[DFT-r2SCAN] (11-20)-oriented trigonal Zr2Pd3NiAl2 surface (No. 156), 10.5 Å film: surface energy = 1.88 J/m2